DFT results

## Ga$_{4}$CoMn$_{3}$ in P4/mmm, #123, +2% (110) biaxial strain
BEEF-vdW results
DOS within ~0.2 eV of E$_{F}$: 0.444 states/eV per atom
DOS spin polarization near E$_{F}$: -19.45 %
largest atomic spin magnetic moment: 2.533 Bohr magnetons

## RhIrCr$_{2}$Zr$_{4}$ in P4/mmm, #123, keeping the Nb$_{4}$Cr$_{2}$IrRh lattice
GGA-PBEsol results
DOS within ~0.2 eV of E$_{F}$: 0.824 states/eV per atom
DOS spin polarization near E$_{F}$: -4.62 %
largest atomic spin magnetic moment: 0.392 Bohr magnetons

## GaV$_{2}$C in R-3m, #166
r2SCAN+SOC results
DOS within ~0.2 eV of E$_{F}$: 0.601 states/eV per atom
Fermi velocity averaged over the Fermi surface: 3.272 10⁵ m/s

## TiHf$_{2}$Si$_{2}$ in C2/m, #12
DFT-LDA results
DOS within ~0.2 eV of E$_{F}$: 0.646 states/eV per atom